Calculated properties

compound & system & functional & remark & Ga 1s binding energy shift without final-state effects, relative to the Ga average in the defect-free film [eV] & initial-state chemical shift of the Ga 1s XPS binding energy from the same atom's defect-free value [eV] \\
\hline
amorphous InGaZnO4 & Ga atom (bonded to 4 O; to 5 O without the defect; 3.98 Å from the defect) at an O vacancy holding two H (charge 0; as two H on metals; the missing O was bonded to 3 In and 1 Zn; nearest metals In at 1.8 Å, Zn at 2.0 Å, In at 2.2 Å, In at 2.6 Å and Ga at 3.5 Å) & DFT (r2SCAN) & not checked against measurements; a learned potential made the glass; includes a lasting rearrangement of the glass; with the core hole its sign may differ & -0.16 & 0.09 \\